Computed values

## w-AlN, aluminum interstitial, total spin moment of 1 μB in the 0 charge state and 0 μB in the -1 charge state, with a metastable structure in the 0 charge state
DFT-HSE06 results
remark: such energies were too low in their lab check
vertical optical ionization energy, electron to the conduction band, initial charge state -1: 1.65 eV
vertical photoluminescence energy for hole capture at charge -1: 3.94 eV

## corundum (Al2O3), carbon dopant on an oxygen site neighboring a silicon dopant on an aluminum site, 0 charge state, S = 1/2, symmetry close to C1
PBEsol on HSE06 geometries results
total spin population on the Al atoms: 0.09 electrons
total spin population on the C atoms: 0.70 electrons
total spin population on the O atoms: 0.20 electrons
total spin population on the Si atoms: 0.01 electrons

## gaseous SiMe3(Me-amd), name: (N,N'-dimethylacetamidinato)trimethylsilane
binary-encounter-Bethe (BEB) theory on G0W0 levels//ωB97X-D3(BJ) results
remark: this method missed its lab check
σ_max (total electron-impact ionization): 29.4 Å²

## beta-Ga2O3 (C2/m), C on O's site next to Ca on Ga's site, charge 0, spin 1/2, on the O site with 3 Ga at a mean 1.91 Å and the Ga site with 6 O at a mean 2.00 Å, about C1 symmetry
r²SCAN on HSE06 geometries results
total spin population on the C atoms: 0.71 electrons
total spin population on the Ca atoms: 0.04 electrons
total spin population on the Ga atoms: 0.03 electrons
total spin population on the O atoms: 0.22 electrons

## dication [Zn(C10H8N2)(H2O)4]²⁺ in water, octahedral, singlet, ligand bound by 2 ring N; ligand, in any protonation state: 2,2′-bipyridine
B3LYP-D4/C-PCM with no outer waters results
highest harmonic frequency: 3829 1/cm

## K adatom on free-standing 1H-MoSe2 monolayer with a MoSe_6 vacancy, one Mo removed with all six nearest Se
RPBE on r²SCAN+rVV10 geometries results
remark: not checked against measurements; the empty opening is metastable; leaving the opening costs more
through-sheet diffusion barrier from where the atom lands: 1.03 eV

## quartz (SiO2) (P3_221, #154), carbon dopant on a silicon site neighboring a lithium interstitial, charge 0, spin 1/2, about C1 symmetry, nucleus: O with 1 C at 1.35 Å and 1 Si at 1.64 Å, 1.35 Å from the atom with the most spin
DFT-HSE06 results
oxygen-17 hyperfine interaction tensor eigenvalue closest to zero: 9.92 MHz
¹⁷O principal hyperfine coupling constant (middle by magnitude): 11.0 MHz
¹⁷O A-tensor eigenvalue of largest magnitude: -44.5 MHz
core-polarization contribution to the ¹⁷O isotropic hyperfine coupling constant: 13.3 MHz

## cubic Al (Fm-3m, #225), nitrogen interstitial neighboring an aluminum vacancy
LAK + defect scattering theory results
dρ_0/dc (c → 0): 5.56 μΩ cm per at.%

## an In vacancy with added 2 H near the interface of amorphous HfO2 on amorphous In2O3, 3.0 Å into the amorphous In2O3 from interface 1
HISS results
remark: one site in one model; includes a wider rearrangement of the stack; not checked against measurements
total energy gain from adding 2 free H atoms, charge state +3 throughout: 9.21 eV
total energy gain from adding 2 free H atoms, charge state +1 throughout: 9.31 eV
total energy gain from adding 2 free H atoms, charge state 0 throughout: 7.89 eV
total energy gain from adding 2 free H atoms, charge state -1 throughout: 8.36 eV
passivation energy gain relative to 2 free H atoms (positive = bound), for the Fermi level at E_V in a-In2O3: 11.98 eV
total energy gain from adding 2 free H atoms, with the Fermi level in the middle of the gap of amorphous In2O3: 9.31 eV

## A-type La2O3, nickel dopant on a lanthanum site, spin magnetic moments of 3 and 2 μB in charge states 0 and -1, respectively
HSE06 + one-dimensional multiphonon theory results
remark: the carrier changes its orbital on the way; the host also self-traps holes; from an extrapolated curve; other routes probably dominate; depends on where the coupling is taken; such values missed their lab check badly, and real capture can be far faster
direct NMP hole capture cross section, 300 K, charge state -1: 1.5e-15 cm²
direct NMP hole capture cross section, 150 K, charge state -1: 2.2e-15 cm²
direct NMP hole capture cross section, 450 K, charge state -1: 1.2e-15 cm²
hole trapping coefficient at 300 K via direct multiphonon emission, trap charge state -1 prior to capture: 1.1e-08 cm³/s
E_a(σ_p) near 300 K, q = -1 before capture: -0.01 eV

## bare In0.5Ga0.5As(110) surface, surface As atom (bonded to 2 Ga and In, and to Cl of the adsorbate; 0.6 Å below the adsorbate-free surface's top heavy atom) beside reacted Cl2 (split into Cl (on In) and Cl (on As)), surface coverage 0.69 nm⁻²
HSE06 ΔSCF on r²SCAN+rVV10 geometries results
remark: its lab check passed, but had no case like this; the alloy is an ordered stand-in; its calibration, in a metal, may not carry over; other products may be lower
As 3d5/2 core-level binding energy (CLBE, from the surface's pre-adsorption vacuum level, aligned to one measured peak): 46.79 eV

## a-InGaZnO (In:Ga:Zn = 1:3:2), O atom (bonded to 1 In, 1 Ga and 2 Zn; 3.88 Å from the defect) at interstitial H (charge +1; as a hydroxyl; nearest metals Ga at 2.3 Å, Zn at 2.4 Å, Zn at 2.5 Å, Zn at 2.7 Å and Ga at 2.9 Å)
DFT-r2SCAN results
remark: not checked against measurements; a learned potential made the glass; includes a lasting rearrangement of the glass; without the cell's charged background, about 0.2 eV higher per unit of positive charge; with the core hole its sign may differ
ΔE_B(O 1s, initial state) with respect to the pristine-film O average: 0.47 eV
O 1s binding energy shift in the initial-state approximation, relative to the same atom without the defect: -0.11 eV

## Al/arsenene (adatom on a free-standing β-phase monolayer)
DFT-HSE06 results
remark: depends on the cell's size; not checked against measurements
binding energy of the free neutral atom to the sheet (positive if bound): 1.44 eV

## a Ga dangling bond (backed by two Sb and one O) near the interface of Al2O3 on Ga-terminated GaSb(001), 0.2 Å into the GaSb from interface 1, the upper cation-terminated (001) face of GaSb against Al2O3, total charge 0, reaction: Ga• + HF → Ga-F + H
r²SCAN+rVV10 results
remark: one path at one site in one model; the released atom ends up bonded, not free; an end point may not be fully relaxed; the path dips below its start; the path dips below its end; the reactants have a lower arrangement; the products have a lower arrangement; not checked against measurements
ΔE_rxn: -0.21 eV

## SiO2/Si0.5Ge0.5(001) interface with the Si0.5Ge0.5 strained to Si, Si dangling bond (backed by two Si and one Ge, a centre of the Pb family) near the interface, 0.9 Å into the Si0.5Ge0.5 from interface 1, total charge 0, reaction: Si-H + HF → Si-F + H2
r²SCAN+rVV10 + transition-state theory with a kT/h prefactor results
remark: one path at one site in one model; the products have a lower arrangement; not checked against measurements
log10(k_reverse [s⁻¹]) at 125 °C, incl. ZPE: -11.9
log10(k_reverse [s⁻¹]) at 400 °C, incl. ZPE: -1.5

## MoO2Br on Si-terminated Mo3Si(110) with 11.8 O atoms per nm² preadsorbed, surface cell area 1.35 nm²
r²SCAN+rVV10//rev-vdW-DF2 results
remark: the same calculation in rev-vdW-DF2 missed its lab check on clean surfaces; the surface itself rearranges; the layer rearranges into a higher form than its reference, and a lower one may exist; the layer has a lower arrangement that the search missed
chemisorption or physisorption energy (negative if bound): -4.47 eV

## HSi(NMe2)3 on the clean Pd(111) surface, 0.95 intact molecules per nm²
r²SCAN+rVV10 results
remark: partly dissociated, with a bond stretched by over 18%; at best metastable, as a reacted form is lower in r2SCAN+rVV10
slab deformation energy: 0.07 eV
adsorbate strain energy (distortion/interaction analysis): 5.25 eV
adsorbate-slab interaction energy, excluding deformation energies: -7.22 eV
E_ads,nl (nonlocal dispersion part of the adsorption energy): -1.10 eV

## calcium- and titanium-codoped wurtzite Al0.67Sc0.33N, with 8.33% and 8.33% of cation sites occupied, respectively, zero stress, one Al24Sc16Ti4Ca4N48 special quasirandom structure (SQS), single-domain
DFT-r2SCAN results
remark: the same calculation in r2SCAN+rVV10 missed its lab check; functionals disagree widely
piezoelectric strain coefficient d33,f of a laterally clamped film, along c: 16.77 pm/V

## polar orthorhombic Hf0.25Zr0.75O2 (space group 29) with cation-site Sc at 12.5% and compensating O vacancies on 3.12% of the O sublattice, fully relaxed, single Zr21Hf7Sc4O62 SQS
DFT-PBEsol results
remark: not checked against measurements
one third of the trace of the optical dielectric tensor: 5.31

## zinc-blende GaAs (F-43m, #216), chromium dopant on a gallium site, neutral defect with 3 unpaired electrons, concentration 1 × 10²⁰ cm⁻³
PBEsol (partly with r²SCAN force constants) + T-matrix and Boltzmann transport results
remark: the same calculation in r2SCAN missed its lab check; leaves out scattering by the defect's spin or reorientation; rough, as its electronic state depends on the k-points
reduction in lattice thermal conductivity at 300 K: 59 %
defect-induced thermal resistivity at 300 K: 40 m K/kW

## initially bare TaN(100) in its cubic phase, after O-for-N substitution of 2.6 N per nm² at 2 O per N, 0.77 nm² surface cell
RPBE//r²SCAN+rVV10 results
remark: a rebuilt layer, which a real surface needn't reach; r2SCAN+rVV10's magnetism here may be an artefact; the starting surface has a lower form
work function Φ: 4.22 eV
ΔΦ relative to the unmodified surface: 1.28 eV

## reaction Rh(EtCp)(cod)* → Rh(cyclo[CH2CH2CHCHCH2CHCHCH])(EtCp)* + H* on Rh(111) precovered with 5.7 CO per nm², 1.57 nm² cell, cod: 1,5-cyclooctadiene
harmonic transition-state theory on rev-vdW-DF2 results
remark: this method missed its lab check on clean surfaces' barriers; the barrier may be too high, as the path starts above the reactants' lowest state; may be too fast, as any rise to the separated fragments isn't counted
log10 k_f(200 °C) in s⁻¹: 4.5
log10 k_f(300 °C) in s⁻¹: 6.1
log10 k_f(400 °C) in s⁻¹: 7.2

## gaseous BCl2(OMe), name: dichloro(methoxy)borane
binary-encounter-Bethe (BEB) theory on G0W0 levels//ωB97X-D3(BJ) results
remark: not checked against measurements
energy of the electron-impact ionisation cross-section maximum: 76 eV

## RhF6 on the Al/Rh-terminated (110) surface of RhAl at an initial CH3 coverage of 5.9 nm⁻², surface cell area 1.01 nm²
optB88-vdW//rev-vdW-DF2 results
remark: the same calculation in rev-vdW-DF2 missed its lab check on clean surfaces; a pose with a barely broken bond is lower; an adsorbed state may be short-lived; it may split as it lands
chemisorption or physisorption energy (negative if bound): -7.14 eV

## cyclo[CCHCHCHCH](ads) → cyclo[CCCHCHCH](ads) + H(ads) on Si/Ti-terminated TiSi2(131) (C54 structure, axes a < b < c)
r²SCAN+rVV10//rev-vdW-DF2 results
remark: not checked against measurements
energy of reaction with all species adsorbed separately: 0.01 eV

## a-GaZnO (Ga:Zn = 5:1), O atom (bonded to 3 Ga at 1.85 to 1.96 Å), no defects, quench #3
LAK on r²SCAN geometries results
remark: such values missed their lab check; a learned potential made the glass
nuclear quadrupole coupling constant C_Q of ¹⁷O: 5.80 MHz

## a-InZnO (In:Zn = 1:3), In atom (neighbours O at 2.05, 2.12, 2.14, 2.18 and 2.24 Å; nearest metal Zn at 2.93 Å), no defects, quench #6
LAK ΔSCF on r²SCAN geometries results
remark: not checked against measurements; a learned potential made the glass
In 3d core-level shift (CLS) from the mean In binding energy in the pristine film: -0.04 eV

## the reaction AlI* + H* → Al* + HI* on Al/Cu-terminated θ-CuAl2(101)
r²SCAN+rVV10//rev-vdW-DF2 results
remark: this method puts whole depositions too far uphill
energy of reaction with all species adsorbed separately: 1.71 eV

## cubic AuAl2 (Fm-3m, #225), sodium dopant on an aluminum site
optB86b-vdW on r²SCAN geometries results
remark: not checked against measurements
dissolution energy of Na with elemental bulk Na and Al as reference states: 1.14 eV

## the reaction HCOOH* → COOH* + H* on Mo(110) precovered with 3.6 PF3 per nm², 1.12 nm² cell
optB88-vdW//rev-vdW-DF2 results
remark: not checked against measurements
energy of reaction with all species adsorbed separately: -0.38 eV

## VN (P-6m2), Be migration by the vacancy mechanism, on V's site, paired with a vacancy of V
optB86b-vdW on r²SCAN geometries results
remark: the same calculation in r2SCAN missed its lab check; a structure wasn't relaxed in its final electronic state
extrinsic diffusion activation energy (fixed vacancy concentration): 1.50 eV

## OH-terminated m-HfO2(-111) (terminal OH: 2.3 nm⁻², bridging OH: 2.3 nm⁻²), surface O atom (bonded to 2 Hf, and to Al of the adsorbate; 0.7 Å below the adsorbate-free surface's top heavy atom) beside the adsorbed product of the step O-H* + AlMe3 → O-AlMe2* + CH4, surface coverage 0.76 nm⁻²
HSE06 ΔSCF on r²SCAN+rVV10 geometries results
remark: its lab check passed, but had no case like this; the product may have lower forms
O 1s core-level binding energy (CLBE, from the surface's pre-adsorption vacuum level, aligned to one measured peak): 535.15 eV
XPS chemical shift of O 1s from the substrate component: -0.04 eV